{"formula": "tetragonal FeBa3SbO7", "sg": "I4mm, no. 107", "xc": "r²SCAN+U", "ΔEf [eV per atom]": -2.5}
{"formula": "monoclinic Cu4Al4S7O32Se", "sg": "Cm, no. 8", "case": "(100) slab", "xc": "r²SCAN", "surface energy [J m⁻²]": 0.4}